DFT results

When a free-standing (112) film of 6 cation layers cut from anatase (I41/amd) TiO2 (with 1 × (O replaced by NH) on each face per 29 Å² cell) is calculated with one-shot HSE06 on r2SCAN+rVV10 orbitals and geometries (remark: not checked against measurements; sensitive to the arrangement of H; one-shot gaps come out too wide in this compound; the k-mesh can miss a band edge), the electron affinity (from the bulk band edge, mean of both faces) is 3.83 eV.

When a free-standing (111) film of 5 cation layers cut from polar orthorhombic (Pca21) ZrO2 (polar axis c, with 1 × (OH⁻ added on the positive face and H⁺ added on the negative face) per 46 Å² cell) is calculated with r2SCAN+rVV10 (remark: not checked against measurements; sensitive to the arrangement of H; the k-mesh can miss a band edge), the electron affinity (from the bulk band edge, polarization's positive face) is 2.47 eV and the electron affinity (from the bulk band edge, polarization's negative face) is 2.08 eV.

We ran r2SCAN+rVV10 on a free-standing (-111) slab of monoclinic (P21/c) HfO2 with 3 cation layers (44 Å² surface cell, 4 H2O added to each of the top and bottom faces) (remark: not checked against measurements; some molecules are loosely bound and turn easily; sensitive to the arrangement of H; the k-mesh can miss a band edge) and found that its electron affinity (from the bulk band edge, face with the higher vacuum level) is 0.92 eV and its electron affinity (from the bulk band edge, face with the lower vacuum level) is 0.88 eV.

When a Pca2_1 Hf0.5Zr0.5O2 (111) slab in vacuum (5 cation layers) (polar axis c, Hf and Zr in alternate planes, at -1.5% biaxial strain, with 1 × (OH⁻ added on the positive face and H⁺ added on the negative face) per 44 Å² cell) is calculated with one-shot HSE06 on r2SCAN+rVV10 orbitals and geometries (remark: not checked against measurements; sensitive to the arrangement of H; the k-mesh can miss a band edge), the electron affinity (from the bulk band edge, polarization's positive face) is 1.88 eV and the electron affinity (from the bulk band edge, polarization's negative face) is 1.47 eV.

We ran r2SCAN+rVV10 on a free-standing (0001) film of 4 cation layers cut from wurtzite (P63mc) AlN (2×2 cell, with 3 × (OH⁻ added on the positive face and H⁺ added on the negative face) per 33 Å² cell) (remark: not checked against measurements; sensitive to the arrangement of H; the k-mesh can miss a band edge) and found that its electron affinity (from the bulk band edge, polarization's positive face) is 0.83 eV and its electron affinity (from the bulk band edge, polarization's negative face) is -0.41 eV.

We ran one-shot HSE06 on r2SCAN+rVV10 orbitals and geometries on a free-standing (110) film of 16 cation layers cut from rock salt (Fm-3m) ZnO (bare) (remark: not checked against measurements; the k-mesh can miss a band edge) and found that its electron affinity (from the bulk band edge, mean of both faces) is 3.87 eV.

We ran HSE06 on r2SCAN+rVV10 geometries on the 6-cation-layer free-standing (001) slab of C2/m θ-Al2O3 (orientation given in the axes of a 11.8 × 2.9 × 5.6 Å cell, both faces clean) (remark: not checked against measurements; it may have no barrier to the lower form; only metastable; the k-mesh can miss a band edge) and found that its electron affinity (from the bulk band edge, mean of both faces) is 2.33 eV.

We ran r2SCAN+rVV10 on a free-standing (111) film of 5 cation layers cut from cubic (fluorite, Fm-3m) CeO2 (with 1 × (O replaced by 2 F) on each face per 51 Å² cell) (remark: not checked against measurements; the k-mesh can miss a band edge) and found that its electron affinity (from the bulk band edge, mean of both faces) is 5.65 eV.